Computed values

Q: What does DFT (PBE) give for the vanadium iron antimonide VFeSb (F-43m) (cell parameters taken from NbFeSb)?
A: The average nearest-neighbour interatomic distance is 2.579 Å and the mean V-site bond distance (CN = 4) is 2.579 Å.

Task: estimate the DFT (PBEsol) result for a freestanding sheet of In5GaTe4Se2 (+3% equibiaxial in-plane strain).
Answer: average nearest-neighbour interatomic distance 2.699 Å, height difference Δz between the highest and lowest atoms 5.555 Å, shortest center-to-vertex distance in the Se coordination polyhedron 2.497 Å and longest Se bond length in the first coordination shell 2.705 Å

Q: What does DFT (PBEsol) give for PtAu4 intermetallic (Im-3m) (cell parameters taken from PtHg4)?
A: The average nearest-neighbour interatomic distance is 2.704 Å and the mean Au-site bond distance (CN = 2) is 2.704 Å.

Q: What does DFT (r2SCAN) give for the tungsten vanadium carbide WVC2 (Pmm2) ([001]–[100] shear strain: +1.2%)?
A: The average nearest-neighbour interatomic distance is 2.139 Å, the shortest center-to-vertex distance in the W coordination polyhedron is 2.158 Å and the longest W bond length in the first coordination shell is 2.181 Å.

Q: What does DFT (PBEsol) give for Ir2Ni2SiGe3 (Pm) (+3% biaxial strain in the (001) plane, other dimensions held)?
A: The average nearest-neighbour interatomic distance is 2.400 Å, the shortest center-to-vertex distance in the Ge coordination polyhedron is 2.394 Å and the longest Ge bond length in the first coordination shell is 2.951 Å.

Q: What does DFT (PBE) give for CoAgAl (I4mm) (+1.6% uniaxial strain along [001], other dimensions held)?
A: The average nearest-neighbour interatomic distance is 2.528 Å, the shortest center-to-vertex distance in the Al coordination polyhedron is 2.403 Å and the longest Al bond length in the first coordination shell is 2.403 Å.

Task: estimate the DFT (PBE) result for a freestanding sheet of GeBi2Te4 (+1% in-plane uniaxial strain perpendicular to the shortest lattice vector).
Answer: average nearest-neighbour interatomic distance 3.042 Å, height difference Δz between the highest and lowest atoms 11.31 Å, shortest center-to-vertex distance in the Ge coordination polyhedron 2.860 Å, longest Ge bond length in the first coordination shell 2.878 Å and resulting in-plane strain in the transverse direction -0.263 %

Task: estimate the DFT (LDA) result for ordered Ge0.25Si0.75 (P3m1) (biaxially strained by +2% in the (10-10) plane, cell otherwise fixed).
Answer: average nearest-neighbour interatomic distance 2.376 Å, shortest center-to-vertex distance in the Ge coordination polyhedron 2.385 Å and longest Ge bond length in the first coordination shell 2.438 Å

Task: estimate the DFT (r2SCAN) result for TaVW2 intermetallic (Pmmm) (cell parameters taken from TaTiW2).
Answer: average nearest-neighbour interatomic distance 2.762 Å and mean V-site bond distance (CN = 8) 2.775 Å

Task: estimate the DFT (PBEsol) result for LuPtCd2 intermetallic (P4/mmm) (cell parameters taken from LuPtIn2).
Answer: average nearest-neighbour interatomic distance 2.992 Å and mean Cd-site bond distance (CN = 12) 3.062 Å

Task: estimate the DFT (r2SCAN) result for the magnesium cadmium tin sulfide MgCd2SnS4 (P3m1) (cell parameters taken from MgCd2ZnS4).
Answer: average nearest-neighbour interatomic distance 2.432 Å and mean Sn-site bond distance (CN = 4) 2.687 Å

Q: What does DFT (PBE) give for Sn2Pt2S7Se (Cm) (-3% uniaxial strain along [010], other dimensions held)?
A: The average nearest-neighbour interatomic distance is 2.436 Å, the shortest center-to-vertex distance in the Sn coordination polyhedron is 2.566 Å and the longest Sn bond length in the first coordination shell is 2.692 Å.

Task: estimate the DFT (PBEsol) result for the yttrium gallium phosphide YGaP2 (P3m1) (cell parameters taken from InGaP2).
Answer: average nearest-neighbour interatomic distance 2.369 Å and mean Y-site bond distance (CN = 4) 2.568 Å

Q: What does DFT (PBEsol) give for MgAg2GeTe4 (I-4) (biaxially strained by -2.4% in the (001) plane, cell otherwise fixed)?
A: The average nearest-neighbour interatomic distance is 2.631 Å, the shortest center-to-vertex distance in the Ge coordination polyhedron is 2.588 Å and the longest Ge bond length in the first coordination shell is 2.588 Å.

Task: estimate the DFT (PBEsol) result for gallium dichloride (Pnna) (biaxially strained by +3% in the (001) plane, cell otherwise fixed).
Answer: average nearest-neighbour interatomic distance 2.324 Å, shortest center-to-vertex distance in the Cl coordination polyhedron 2.188 Å and longest Cl bond length in the first coordination shell 2.197 Å

Q: What does DFT (PBEsol) give for CoAl3 intermetallic (Pm-3m) (under uniaxial strain of +3% in the [111] direction, other dimensions fixed)?
A: The average nearest-neighbour interatomic distance is 2.659 Å, the shortest center-to-vertex distance in the Co coordination polyhedron is 2.659 Å and the longest Co bond length in the first coordination shell is 2.713 Å.

Task: estimate the DFT (PBEsol) result for a sheet of NbSSe.
Answer: average nearest-neighbour interatomic distance 2.500 Å, height difference Δz between the highest and lowest atoms 3.221 Å, a-axis length 3.362 Å and mean Nb-site bond distance (CN = 6) 2.524 Å

Q: What does DFT (PBEsol) give for Co3Pd (Imm2) (-3.6% biaxial strain in the (010) plane, other dimensions held)?
A: The average nearest-neighbour interatomic distance is 2.437 Å, the shortest center-to-vertex distance in the Pd coordination polyhedron is 2.436 Å and the longest Pd bond length in the first coordination shell is 2.526 Å.

Task: estimate the DFT (PBE) result for LuH2 (Fm-3m) (on the lattice of LaH2).
Answer: average nearest-neighbour interatomic distance 2.451 Å and mean Lu-site bond distance (CN = 8) 2.451 Å

Q: What does DFT (PBEsol) give for the beryllium tantalum vanadium carbide Be2TaVC2 (P-6m2) (biaxially strained by +1.5% in the (10-10) plane, cell otherwise fixed)?
A: The average nearest-neighbour interatomic distance is 1.973 Å, the shortest center-to-vertex distance in the V coordination polyhedron is 2.314 Å and the longest V bond length in the first coordination shell is 2.405 Å.

Task: estimate the DFT (PBEsol) result for SnSi2CGe2 (Imm2) (biaxially strained by +2% in the (001) plane, cell otherwise fixed).
Answer: average nearest-neighbour interatomic distance 2.257 Å, shortest center-to-vertex distance in the C coordination polyhedron 2.061 Å and longest C bond length in the first coordination shell 2.295 Å

Task: estimate the DFT (PBEsol) result for the zirconium tungsten molybdenum nitride ZrWMo4N6 (P3m1) (under uniaxial strain of +2.4% in the [1-100] direction, other dimensions fixed).
Answer: average nearest-neighbour interatomic distance 2.175 Å, shortest center-to-vertex distance in the Mo coordination polyhedron 2.151 Å and longest Mo bond length in the first coordination shell 2.222 Å

Task: estimate the DFT (PBE) result for W2MoSi6 (C222) (+1% uniaxial strain along [001], other dimensions held).
Answer: average nearest-neighbour interatomic distance 2.591 Å, shortest center-to-vertex distance in the Mo coordination polyhedron 2.600 Å and longest Mo bond length in the first coordination shell 2.695 Å

Q: What does DFT (PBE) give for silver indium telluride (R3m) (biaxially strained by +1.6% in the (11-20) plane, cell otherwise fixed)?
A: The average nearest-neighbour interatomic distance is 2.830 Å, the shortest center-to-vertex distance in the In coordination polyhedron is 2.785 Å and the longest In bond length in the first coordination shell is 2.995 Å.